First-principles data

1. monoclinic Co2Ag2Cu in #12: PET-OMat-S (machine-learned potential) volume per atom 14.0 Å³/atom